Calculated properties

According to PBEsol on HSE06 geometries, Li on Al's site next to O on N's site in wurtzite AlN [P63mc] (charge 0, spin 1/2, about Cs symmetry, nucleus: Li with 3 N at 1.92 to 2.35 Å and 1 O at 2.03 Å, part of the defect, 2.35 Å from the atom with the most spin) has an isotropic hyperfine constant a(⁷Li) of -3.67 MHz, a ⁷Li dipolar hyperfine coupling T (A∥ = a_iso + 2T) of 1.73 MHz and a spin density integrated over the atom's Voronoi cell of 0.024 electrons.
According to PBEsol, wurtzite MgO with 8 Be for Mg in 16 formula units (lowest arrangement found, stress-free) (remark: not checked against measurements; the rock-salt cell is probably only metastable; the rock-salt cell is far from its ideal form; the wurtzite cell's phonons weren't tested) has a ΔE relative to the rocksalt (B1) structure of -132.2 meV per formula unit.